[WC] ordered K1.5Li1.5P0.5As0.5 in R3m: calculated energy gap = 1.1 eV
[WC] Pt3Ni3GeSi2 in Pm: density of states within about 0.2 eV of the Fermi energy = 0.244 states/eV per atom
[MACE-MPA-0+D3(BJ) (machine-learned potential)] ordered MgS0.5Te0.5 in P3m1, (11-20) biaxial strain, ε = -2%: mean atomic volume = 27 Å3/atom
[PBE0@PBE] AuBr, nanosheet: electron affinity (EA) = 2.7 eV